DFT results

Formula	Symmetry	System	Method	V/N [Å³/atom]
CdGa4P4Se	R3m	-	HSE	21.8
monoclinic HfTi4Mn	#12	biaxial ε_∥ = -2.4%, (001) plane	MACE-MPA-0 (machine-learned potential)	16.2
Ba2Mg2Al	C2/m	-	SOGGA	33.5
rhombohedral LaLiAuAg	#160	-	HSE	22.8